Computed values

amorphous SiO<sub>2</sub> surface bearing 4.1 OH groups per nm², reaction O-H* + Hf(NMe2)4 → O-Hf(NMe2)3* + HNMe2 (Hf(NMe2)4 = tetrakis(dimethylamido)hafnium) at a full inhibitor layer of butanoic acid (bound by nPrCOOH + OH* → C4H7O2* + H2O; 3.4 per nm²), 1.45 nm² cell, gas at 10 Pa by transition-state theory on optB88-vdW//r2SCAN+rVV10 (remark: not checked against measurements; an unconfirmed saddle; one patch of a glass that a learned potential made; the slab has a lower form; with estimated vibrations) → log10 of the site-normalized net reaction rate in s⁻¹ at 150 °C, with competing channels neglected -7.6, log10 of the site-normalized net reaction rate in s⁻¹ at 250 °C, with competing channels neglected -7.2, log10 of the site-normalized net reaction rate in s⁻¹ at 350 °C, with competing channels neglected -6.9
melt-quenched amorphous InGaZnO<sub>4</sub> (quench rate 270 K/ps), Zn atom (bonded to 4 O at 1.86 to 2.04 Å), defect-free, quenched sample 4 by HSE06 on r2SCAN geometries (remark: such values missed their lab check; a learned potential made the glass) → ⁶⁷Zn quadrupolar coupling constant C_Q -24.5 MHz
amorphous Ta<sub>2</sub>O<sub>5</sub> surface bearing 4.7 OH groups per nm², MoCl5 adsorbed on a full inhibitor layer of butylphosphonic acid (bound by BuPO3H2 + OH* → PC4H10O3* + H2O; 4.7 per nm²), less one molecule per cell,, 1.27 nm² cell by transition-state theory on rev-vdW-DF2//r2SCAN+rVV10 (remark: not checked against measurements; one patch of a glass that a learned potential made; the reference layer relaxed to a lower form; the slab has a lower form; with estimated vibrations) → molecular desorption activation energy from the local Arrhenius slope at 400 °C 0.78 eV, log10(k<sub>des</sub>/s⁻¹) for molecular desorption at 250 °C 9.3, log10(k<sub>des</sub>/s⁻¹) for molecular desorption at 400 °C 11.1, log10(k<sub>des</sub>/s⁻¹) for molecular desorption at 550 °C 12.1
TiSi2 (Cmcm), Ni on Si's site, the 4c Si site whose nearest neighbor is Si at 2.38 Å by RPBE (remark: not checked against measurements) → relative formation energy of Ni (most stable site = 0) under extreme Ti-rich conditions, at which a native defect forms at no energy cost 0.43 eV, relative formation energy of Ni (most stable site = 0) under extreme Si-rich conditions, at which a native defect forms at no energy cost 0.69 eV, formation energy relative to the most stable Ni site, at the midpoint of the chemical potential range 0.43 eV
Si–Si bond cleavage by aqueous OH⁻ at the (100)-like Si(OH)F-Si edge site of the H-terminated Si10 cage cluster, 3 further explicit waters, etchant at 1 mol/L, associative path by ωB97M-V/SMD//B3LYP-D4 (remark: this method missed its lab check) → Gibbs energy ΔG of the post-reactive complex relative to the reactants at infinite separation (25 °C) -116.5 kJ mol⁻¹
Si(111) with one Cl bonded to every outermost Si atom, etch step (*Si)SiCl3 → *SiCl + SiCl2(g) (SiCl2 leaving; once the site has reacted with 2 HCl), 1.15 nm² cell by rev-vdW-DF2//r2SCAN+rVV10 (remark: r2SCAN+rVV10 missed its lab check on desorption; includes the strain of a crowded layer) → reaction energy to the separated products 0.15 eV, desorption energy (E<sub>des</sub>) of the gas-phase product 0.31 eV
amorphous InGaZnO_x (In/Ga/Zn molar ratio 10/1/1), O atom (bonded to 3 In at 2.05 to 2.15 Å), defect-free, quenched sample 2 by r2SCAN meta-GGA (remark: such values missed their lab check; a learned potential made the glass) → ¹⁷O C_Q 4.84 MHz, electric field gradient asymmetry parameter 0.53
titanium monoaluminide (TiAl) (P4/mmm), S<sub>i</sub>, most stable site, S next to 4 Ti and 2 Al, S taken from H2S with release of H2 by r2SCAN meta-GGA (remark: not checked against measurements; run without spin, though r2SCAN would give the crystal moments) → heat of solution without zero-point correction 0.64 eV, ZPE-corrected solution energy 0.58 eV
a-SiN:H ([H] = 20 at.%, cell composition Si<sub>44</sub>N<sub>62</sub>H<sub>26</sub>), one CO molecule, at one cell's bottleneck, in a ring of 9 Si and 9 N atoms, centred 1.87 Å from the nearest atom of the undisturbed glass, closest contact C to H 1.84 Å, at the transition state by r2SCAN+rVV10 (remark: the glass is a bond-switching model; for the intact gas, which may also react with the glass) → highest harmonic normal-mode frequency of the gas species with the glass network fixed 2000 cm^-1, 2nd highest harmonic eigenfrequency of the guest with the glass immobilised 380 cm^-1, harmonic wavenumber ν̃ of the 3rd highest guest mode in a rigid glass matrix 310 cm^-1, harmonic vibrational frequency of the guest's 4th highest mode with the glass atoms frozen 240 cm^-1, harmonic vibrational frequency of the guest's 5th highest mode with the glass atoms frozen 180 cm^-1
Si(001) substrate with a SiO<sub>2</sub> interfacial layer (IL) under ZrO<sub>2</sub>, interface 1, the upper (001) face of Si against SiO2 by HISS (remark: one small model of the interface; the same calculation in HSE06 missed its lab check) → VBO (VBM of Si minus VBM of amorphous SiO<sub>2</sub>) 4.45 eV, ΔE<sub>C</sub> = E<sub>C</sub>(a-SiO<sub>2</sub>) − E<sub>C</sub>(Si) 2.68 eV
W(110) (clean surface), W atom (in C5O5W; bonded to 5 C, and to 3 W of the surface) of reacted W(CO)6 (split into C5O5W (on W) and CO (on W)), coverage 0.88 per nm² by r2SCAN+rVV10 (remark: other products may be lower) → min. W-C bond distance 2.02 Å, length of the longest tungsten–carbon bond 2.25 Å, shortest bond length W-W (to the surface) 2.74 Å, longest bond length W-W (to the surface) 3.34 Å, vertical position with respect to the top non-H surface atom prior to adsorption 2.2 Å
cobalt monosilicide (CoSi) (P2<sub>1</sub>3), free-standing (100) slab, 1.1 nm thick,, 20 atomic layers, both faces Co/Si-terminated and cut 0.87 Å above the next Co/Si layer, 300 K, current along the less conductive in-plane <100> axis by RPBE on rescaled r2SCAN geometries (remark: not checked against measurements; functionals differ widely on its moments) → ballistic conductance per unit width at E − E<sub>F</sub> = -0.2 eV 3.84 G₀/nm, ballistic conductance per unit width at E − E<sub>F</sub> = -0.1 eV 3.85 G₀/nm, ballistic conductance per unit width at E − E<sub>F</sub> = +0.1 eV 4.33 G₀/nm, ballistic conductance per unit width at E − E<sub>F</sub> = +0.2 eV 3.72 G₀/nm